Simulation summary

methylated amorphous SiO₂ with 2.8 Si-CH₃/nm² and 1.4 OH/nm² (model of SiOCH), NH3 adsorbed on a full inhibitor layer of acetic acid (bound by AcOH + OH* → C2H3O2* + H2O; 0.7 per nm²), 1.45 nm² surface unit cell, gas-phase pressure of 10 Pa; transition-state theory on r2SCAN+rVV10 (remark: this method missed its lab check on layers' densities and losses; one patch of a glass that a learned potential made; the slab may have a lower form); log10 of the equilibrium fractional coverage by the intact molecule, ignoring reactions (250 °C): -9.9
pristine Cu(111), HfI4 adsorbed on a full inhibitor layer of pyridine (bound by pyridine → C5H4N* + ½ H2; 4.7 per nm²), less one molecule per cell,, 1.48 nm² surface unit cell, gas-phase pressure of 10 Pa; transition-state theory on r2SCAN+rVV10 (remark: not checked against measurements; the inhibitors move aside, over an unknown barrier; with estimated vibrations); log10 of the equilibrium fractional coverage by the intact molecule, ignoring reactions (250 °C): 0.0
amorphous Si3N4 with 4.3 NH2 and 4.3 NH per nm², MoCl5 adsorbed on a full inhibitor layer of acetylacetone (enol) (bound by Hacac + NH2* → C5H7O2* + NH3; 3.4 per nm²), 1.16 nm² cell, gas at 10 Pa; transition-state theory on HSE06-D3(BJ)//r2SCAN+rVV10 (remark: not checked against measurements; one patch of a glass that a learned potential made; the slab has a lower form; with estimated vibrations); log10 of the equilibrium fractional coverage by the intact molecule, ignoring reactions (400 °C): -4.4
pristine Pt(111), tetrakis(dimethylamido)hafnium adsorbed on a full inhibitor layer of aniline (bound by aniline → aniline*; 1.8 per nm²), 1.67 nm² surface unit cell, gas-phase pressure of 10 Pa; transition-state theory on optB88-vdW//r2SCAN+rVV10 (remark: not checked against measurements; with estimated vibrations); log10 of the equilibrium fractional coverage by the intact molecule, ignoring reactions (250 °C): -6.2
pristine W(110), tricarbonyl(2,3-dimethylbutadiene)ruthenium adsorbed, 1.13 nm² surface unit cell, gas-phase pressure of 10 Pa; transition-state theory on optB88-vdW//r2SCAN+rVV10 (remark: not checked against measurements); log10 of the equilibrium fractional coverage by the intact molecule, ignoring reactions (250 °C): 0.0
amorphous HfO₂ surface with 6.7 OH groups per nm² on which MoF₆ has dissociated into adsorbed MoF₅ and F (one O atom moves from the surface to Mo as the product relaxes), H2 adsorbed, 1.19 nm² surface unit cell, gas-phase pressure of 10 Pa; transition-state theory on HSE06-D3(BJ)//r2SCAN+rVV10 (remark: not checked against measurements; one patch of a glass that a learned potential made; the precursor's own reaction is doubtful); log10 of the equilibrium fractional coverage by the intact molecule, ignoring reactions (250 °C): -8.0
pristine Ru(0001), bis(ethylcyclopentadienyl)ruthenium adsorbed on a full inhibitor layer of pyridine (bound by pyridine → pyridine*; 2.5 per nm²), 1.57 nm² surface unit cell, gas-phase pressure of 10 Pa; transition-state theory on r2SCAN+rVV10 (remark: not checked against measurements; with estimated vibrations); log10 of the equilibrium fractional coverage by the intact molecule, ignoring reactions (250 °C): -6.3
clean TiN (100) facet, (2,4-dimethylpentadienyl)(ethylcyclopentadienyl)ruthenium adsorbed on a full inhibitor layer of aniline (bound by aniline → C6H6N* + ½ H2; 4.5 per nm²), less one molecule per cell,, 1.78 nm² surface unit cell, gas-phase pressure of 10 Pa; transition-state theory on rev-vdW-DF2//r2SCAN+rVV10 (remark: not checked against measurements; its electronic state is in doubt; with estimated vibrations); log10 of the equilibrium fractional coverage by the intact molecule, ignoring reactions (250 °C): -9.5
non-crystalline Al₂O₃ with 7.2 surface OH groups per square nanometer, Mo(C6H6)2 adsorbed, 1.11 nm² surface unit cell, gas-phase pressure of 10 Pa; transition-state theory on rev-vdW-DF2//r2SCAN+rVV10 (remark: not checked against measurements; a structure isn't fully relaxed; one patch of a glass that a learned potential made; the slab has a lower form); log10 of the equilibrium fractional coverage by the intact molecule, ignoring reactions (250 °C): -5.8
Cu₂O(100) with 5.6 bridging OH per 100 Å² (model for the native oxide on copper), HfCl4 adsorbed on a full inhibitor layer of butylphosphonic acid (bound by BuPO3H2 + OH* → PC4H10O3* + H2O; 5.6 per nm²), less one molecule per cell,, 1.43 nm² surface unit cell, gas-phase pressure of 10 Pa; transition-state theory on optB88-vdW//r2SCAN+rVV10 (remark: not checked against measurements; the adsorbed precursor has a lower state, perhaps behind a barrier; the reference layer relaxed to a lower form; with estimated vibrations); log10 of the equilibrium fractional coverage by the intact molecule, ignoring reactions (250 °C): -6.8
pristine Mo(110), Mo(C6H6)2 adsorbed on a full inhibitor layer of acetylacetone (enol) (bound by Hacac → C5H7O2* + ½ H2; 3.3 per nm²), less one molecule per cell,, 1.54 nm² surface unit cell, gas-phase pressure of 10 Pa; transition-state theory on optB88-vdW//r2SCAN+rVV10 (remark: not checked against measurements; a structure isn't fully relaxed; with estimated vibrations); log10 of the equilibrium fractional coverage by the intact molecule, ignoring reactions (250 °C): -4.5